First-principles data

HfTa2N3 in P-3m1, on the lattice of HfZr2N3 by r2SCAN => average distance from each atom to its closest neighbor 2.279 Å, mean bond length between the Ta site and its 6 nearest neighbours 2.277 Å
BaPt2Se3 in P41212, on the lattice of BaPt2S3 by PBE => average distance from each atom to its closest neighbor 2.533 Å, Se-site bond distance averaged over the first neighbor shell 2.400 Å
ordered Mg0.25Zn0.75O in P3m1, under uniaxial strain of -3% in the [0001] direction, other dimensions fixed by PBE => average distance from each atom to its closest neighbor 1.980 Å, minimum first-shell distance around O 1.969 Å, maximum distance from O to its first-shell neighbors 2.002 Å
Ba2Ti2Fe2As4O in I4/mmm, sheared by +2.25% between the [001] and [110] axes by PBEsol => average distance from each atom to its closest neighbor 2.462 Å, minimum first-shell distance around Fe 2.297 Å, maximum distance from Fe to its first-shell neighbors 2.303 Å
MnFe3N in P4/mmm, sheared by +4.5% between the [001] and [110] axes by PBEsol => average distance from each atom to its closest neighbor 2.005 Å, minimum first-shell distance around Mn 1.831 Å, maximum distance from Mn to its first-shell neighbors 1.831 Å
zirconium monocarbide in Fm-3m, using the TiC cell parameters by PBE => average distance from each atom to its closest neighbor 2.166 Å, mean bond length between the Zr site and its 6 nearest neighbours 2.166 Å
GeZr2O6 in P-3m1, on the lattice of HfZr2O6 by PBE => average distance from each atom to its closest neighbor 2.154 Å, mean bond length between the Ge site and its 8 nearest neighbours 2.150 Å
Ta3VC4 in Pmmm, using the Ta3NbC4 cell parameters by r2SCAN => average distance from each atom to its closest neighbor 2.214 Å, mean bond length between the V site and its 6 nearest neighbours 2.224 Å
WC-type molybdenum monocarbide, sheared by +2.25% between the [1-100] and [11-20] axes by PBE => average distance from each atom to its closest neighbor 2.192 Å, minimum first-shell distance around Mo 2.192 Å, maximum distance from Mo to its first-shell neighbors 2.206 Å
HfZr2GeO8 in Cm, using the HfTi2GeO8 cell parameters by PBE => average distance from each atom to its closest neighbor 1.933 Å, mean bond length between the Zr site and its 6 nearest neighbours 2.040 Å
Mg6Zn2PN in P4/mmm, on the lattice of Mg6Zn2BN by PBE => average distance from each atom to its closest neighbor 2.330 Å, mean bond length between the P site and its 6 nearest neighbours 2.287 Å
RbLaAsCl in R3m, (0001)-plane biaxial strain: +1%, cell clamped out of plane by PBEsol => average distance from each atom to its closest neighbor 3.103 Å, minimum first-shell distance around As 2.902 Å, maximum distance from As to its first-shell neighbors 2.902 Å
Mo2Ta2Se3Te5, atomically thin sheet by PBE+D3(BJ) => average distance from each atom to its closest neighbor 2.682 Å, vertical distance between the top and bottom atoms 10.62 Å, lattice parameter along the a axis 3.365 Å, lattice parameter b 6.303 Å, mean bond length between the Ta site and its 8 nearest neighbours 2.788 Å
CsYO2 in P4mm, on the lattice of CsLaO2 by LDA => average distance from each atom to its closest neighbor 2.370 Å, mean bond length between the Y site and its 4 nearest neighbours 2.211 Å
ordered CoGe0.25Si0.75 in R3, under uniaxial strain of +2% in the [11-20] direction, other dimensions fixed by PBE => average distance from each atom to its closest neighbor 2.341 Å, minimum first-shell distance around Co 2.322 Å, maximum distance from Co to its first-shell neighbors 2.840 Å
hcp lanthanum in P63/mmc, ε_[11-20] = -1.2%, uniaxial by PBEsol (remark: doubtful: the k-mesh, or the interpolation on it, may be too coarse) => average distance from each atom to its closest neighbor 3.614 Å, minimum first-shell distance around La 3.614 Å, maximum distance from La to its first-shell neighbors 3.660 Å
Zr2GeSiS2 in P-4m2, (001)-plane biaxial strain: +1.6%, cell clamped out of plane by PBEsol => average distance from each atom to its closest neighbor 2.647 Å, minimum first-shell distance around Ge 2.558 Å, maximum distance from Ge to its first-shell neighbors 2.842 Å
Ta2V3Si in P63/mmc, +4.5% biaxial strain in the (0001) plane, other dimensions held by r2SCAN => average distance from each atom to its closest neighbor 2.664 Å, minimum first-shell distance around Ta 2.960 Å, maximum distance from Ta to its first-shell neighbors 3.179 Å
In6AlPAs6 in Cm, (010)-plane biaxial strain: +2%, cell clamped out of plane by r2SCAN => average distance from each atom to its closest neighbor 2.608 Å, minimum first-shell distance around As 2.508 Å, maximum distance from As to its first-shell neighbors 2.697 Å
ordered ZnSe0.4Te0.6 in R3m, (10-10)-plane biaxial strain: +2%, cell clamped out of plane by PBE => average distance from each atom to its closest neighbor 2.596 Å, minimum first-shell distance around Te 2.659 Å, maximum distance from Te to its first-shell neighbors 2.718 Å
PdSbI in Pca21, (001)-plane biaxial strain: -4.5%, cell clamped out of plane by PBE+D3(BJ) => average distance from each atom to its closest neighbor 2.650 Å, minimum first-shell distance around I 2.716 Å, maximum distance from I to its first-shell neighbors 3.066 Å
ordered CdSe0.5Te0.5 in P3m1, (11-20)-plane biaxial strain: -1.5%, cell clamped out of plane by LDA => average distance from each atom to its closest neighbor 2.627 Å, minimum first-shell distance around Te 2.720 Å, maximum distance from Te to its first-shell neighbors 2.754 Å
TiZn3 in Pm-3m, on the lattice of VZn3 by PBEsol => average distance from each atom to its closest neighbor 2.663 Å, mean bond length between the Ti site and its 12 nearest neighbours 2.663 Å
Fe2Co3Ag3 in P4mm, under uniaxial strain of +2.4% in the [100] direction, other dimensions fixed by PBE => average distance from each atom to its closest neighbor 2.541 Å, minimum first-shell distance around Co 2.402 Å, maximum distance from Co to its first-shell neighbors 2.794 Å
MgHgSe2 in P-4m2, on the lattice of CdHgSe2 by PBE => average distance from each atom to its closest neighbor 2.676 Å, mean bond length between the Mg site and its 4 nearest neighbours 2.650 Å
SnGe4Si7 in Cm, +2.25% uniaxial strain along [010], other dimensions held by r2SCAN => average distance from each atom to its closest neighbor 2.401 Å, minimum first-shell distance around Si 2.341 Å, maximum distance from Si to its first-shell neighbors 2.548 Å
W2Hf2S3Te5 in Pm, using the W2Mo2S3Te5 cell parameters by rev-vdW-DF2 => average distance from each atom to its closest neighbor 2.645 Å, mean bond length between the Hf site and its 6 nearest neighbours 2.743 Å
ZrSnSe4, atomically thin sheet, +0.8% in-plane biaxial strain by LDA => average distance from each atom to its closest neighbor 2.674 Å, vertical distance between the top and bottom atoms 3.155 Å, minimum first-shell distance around Sn 2.685 Å, maximum distance from Sn to its first-shell neighbors 2.768 Å
YGaAl2N4 in Cm, using the InGaAl2N4 cell parameters by PBEsol => average distance from each atom to its closest neighbor 1.914 Å, mean bond length between the Y site and its 4 nearest neighbours 2.134 Å
Sn2GeTe3 in P-3m1, sheared by +3.6% between the [1-100] and [0001] axes by PBEsol => average distance from each atom to its closest neighbor 3.001 Å, minimum first-shell distance around Ge 2.933 Å, maximum distance from Ge to its first-shell neighbors 3.000 Å
Ti3Nb3Al2C4 in P-3m1, (10-10)-plane biaxial strain: +3%, cell clamped out of plane by PBE => average distance from each atom to its closest neighbor 2.290 Å, minimum first-shell distance around Nb 2.172 Å, maximum distance from Nb to its first-shell neighbors 2.273 Å
TaNbO5 in Pm, under uniaxial strain of +3% in the [001] direction, other dimensions fixed by PBE => average distance from each atom to its closest neighbor 1.941 Å, minimum first-shell distance around O 1.885 Å, maximum distance from O to its first-shell neighbors 2.231 Å